Simulation summary

Ti2Bi5S12 (C2/m, monoclinic) by hybrid DFT (HSE06) => volume per atom 23.9 Å³ per atom
V2MoWO10 (P-4) by HSE06+D3(BJ) (remark: not the ground state) => magnetic moment 0.14 μB/atom
RbKAuAs (P21/m, monoclinic) by DFT (PBEsol) (remark: doubtful) => mean high-frequency relative permittivity 7.343, orientationally averaged refractive index in the long-wavelength limit 2.710
RuPdAs (F-43m, cubic) by PET-OMat-S (machine-learned potential) => G_VRH 72.83 GPa, Young's modulus (Voigt–Reuss–Hill average) 191.6 GPa, second-order elastic constant C11 313.9 GPa, second-order elastic constant C12 103.0 GPa, second-order elastic constant C44 56.65 GPa, Hill-averaged Poisson ratio 0.316